Simulation summary

Q: What does r²SCAN+rVV10 give for PbMn (P2$_{1}$3, no. 198) (remark: not the ground state; doubtful: it includes the strain energy of another functional's geometry)?
A: The ΔE$_{f}$ is 0.2 eV per atom.

Task: estimate the vdW-DF result for IrPtAl2 (P4/mmm) (remark: doubtful: it includes the strain energy of another functional's geometry).
Answer: ΔE$_{f}$ -0.9 eV per atom

Task: estimate the rev-vdW-DF2 result for Mo$_{3}$NbSe$_{8}$ (P$\bar{6}$m2, no. 187).
Answer: ΔE$_{f}$ -0.7 eV per atom

Task: estimate the r²SCAN result for CoCu (P3m1, no. 156) (remark: doubtful: it includes the strain energy of another functional's geometry).
Answer: ΔE$_{f}$ 0.1 eV per atom

Q: What does GGA-PBEsol give for cubic perovskite AlYO$_{3}$ (remark: doubtful: it includes the strain energy of another functional's geometry)?
A: The ΔE$_{f}$ is -3.4 eV per atom.
When AlYO3 (perovskite, Pnma) is measured, the formation enthalpy is -1813.4 kJ/mol (298 K).

Task: estimate the GGA-PBE result for Zn$_{3}$Au (Pm$\bar{3}$m, no. 221).
Answer: ΔE$_{f}$ -0.1 eV per atom
In the lab, Zn3Au (Pm-3n) shows a formation enthalpy of -93.8 kJ/mol (298 K).

Task: estimate the DFT-LDA result for ZnPbO$_{2}$ (R$\bar{3}$m, no. 166).
Answer: ΔE$_{f}$ -1.2 eV per atom

Task: estimate the GGA-PBEsol result for ordered SrZr$_{0.5}$Ti$_{0.5}$O$_{3}$ (P4mm, no. 99).
Answer: ΔE$_{f}$ -3.3 eV per atom

Task: estimate the DFT-LDA result for GeBi$_{2}$Sb$_{2}$Te$_{7}$ (P3m1, no. 156) (remark: doubtful: it includes the strain energy of another functional's geometry).
Answer: ΔE$_{f}$ -0.1 eV per atom

Q: What does MACE-MPA-0 (machine-learned potential) give for Ta2NbVC3 (R3m)?
A: The ΔE$_{f}$ is -0.6 eV per atom.

Task: estimate the revPBE result for WNbAsP$_{3}$ (Cm, no. 8) (remark: doubtful: it includes the strain energy of another functional's geometry).
Answer: ΔE$_{f}$ -0.4 eV per atom

Task: estimate the GGA-PBE result for GaLiHf (P$\bar{6}$m2, no. 187).
Answer: ΔE$_{f}$ -0.2 eV per atom

Q: What does PBEsol+D3 give for ordered Ga$_{0.5}$Al$_{0.5}$N (P3m1, no. 156) (P3m1-type order, 33% pairs of dissimilar atoms) (remark: doubtful: it includes the strain energy of another functional's geometry)?
A: The ΔE$_{f}$ is -1.0 eV per atom.

Task: estimate the BLYP result for BiAuSe$_{2}$ (P3m1, no. 156) (remark: doubtful: it relaxed to a cell whose proportions differ from the given one's by over 8%).
Answer: ΔE$_{f}$ -0.1 eV per atom

Task: estimate the GGA-PBE result for AgLaSb$_{2}$ (P4/nmm, no. 129).
Answer: ΔE$_{f}$ -0.7 eV per atom

Q: What does MACE-MPA-0 (machine-learned potential) give for RbAlSiO4 (P63)?
A: The ΔE$_{f}$ is -2.9 eV per atom.

Q: What does revPBE give for wurtzite BAs (P63mc) (remark: doubtful: it includes the strain energy of another functional's geometry)?
A: The ΔE$_{f}$ is 0.0 eV per atom.

Q: What does PET-OMAD-S (machine-learned potential) give for YInGa2N4 (Cm)?
A: The ΔE$_{f}$ is -0.5 eV per atom.

Task: estimate the PET-MAD-S 1.6 (machine-learned potential) result for Al$_{4}$CuZr (Cmme, no. 67).
Answer: ΔE$_{f}$ -0.1 eV per atom

Task: estimate the GGA-PBE result for CsCl-type PdLi.
Answer: ΔE$_{f}$ -0.4 eV per atom

Q: What does SevenNet-0+D3(BJ) (machine-learned potential) give for Ga2SeS (P-6m2)?
A: The ΔE$_{f}$ is -0.6 eV per atom.

Task: estimate the GGA-PBE result for Ir$_{2}$Mn$_{2}$TbB$_{4}$ (P4$_{2}$, no. 77).
Answer: ΔE$_{f}$ -0.5 eV per atom

Q: What does MACE-MPA-0+D3(BJ) (machine-learned potential) give for ordered In$_{0.5}$GaAl$_{0.5}$O$_{3}$ (Cm, no. 8)?
A: The ΔE$_{f}$ is -2.2 eV per atom.

Task: estimate the DFT-LDA result for ordered Sc$_{0.5}$Al$_{0.5}$N (P3m1, no. 156).
Answer: ΔE$_{f}$ -1.8 eV per atom

Q: What does SCAN give for TiNbHfN$_{3}$ (P3m1, no. 156) (remark: doubtful: it includes the strain energy of another functional's geometry)?
A: The ΔE$_{f}$ is -1.6 eV per atom.

Q: What does PET-OMat-S (machine-learned potential) give for CuInSn2 (P-3m1)?
A: The ΔE$_{f}$ is 0.0 eV per atom.

Task: estimate the WC result for CuPt-ordered In$_{0.5}$Ga$_{0.5}$Sb.
Answer: ΔE$_{f}$ -0.1 eV per atom

Task: estimate the GGA-PBEsol result for BaCa2F6 (P-3m1).
Answer: ΔE$_{f}$ -3.9 eV per atom

Q: What does PBE+D3(BJ) give for RbBiO2 (R-3m)?
A: The ΔE$_{f}$ is -1.3 eV per atom.

Task: estimate the GGA-PBE result for Pr2Mn3CoGe4 (P-4m2).
Answer: ΔE$_{f}$ -0.5 eV per atom

Task: estimate the rev-vdW-DF2 result for macedonite (TiPbO$_{3}$).
Answer: ΔE$_{f}$ -2.5 eV per atom
In the lab, TiPbO3 (P4mm) shows a formation enthalpy of -1198.7 kJ/mol, or -2.4847 eV/atom (macedonite, 298.15 K).

Q: What does DFT-LDA give for ZnTl$_{2}$Cl$_{4}$ (P2$_{1}$, no. 4) (remark: doubtful: it relaxed to a cell whose proportions differ from the given one's by over 8%)?
A: The ΔE$_{f}$ is -1.2 eV per atom.